Simulation summary

Q: What does HSE06 give for the Fe interstitial (Fe(i)) in α-quartz silicon(IV) oxide (total spin moment of 3 μB in the +1 charge state and 4 μB in the 0 charge state, with a metastable structure in the +1 charge state) (remark: one vibration describes it poorly; from an extrapolated curve; such values missed their lab check)?
A: The Huang-Rhys parameter for charge state 0, from the relaxed geometry of charge state +1 is 110.

Q: What does r2SCAN give for Ru on Hf's site in monoclinic HfO2 [P21/c] (net spin 0 μB at charge -2 and 1 μB at charge -3) (remark: a lower electronic state was found; one charge is never the lowest (negative U); one vibration describes it poorly; from an extrapolated curve; such values missed their lab check)?
A: The Huang-Rhys parameter for charge state -3, from the relaxed geometry of charge state -2 is 74.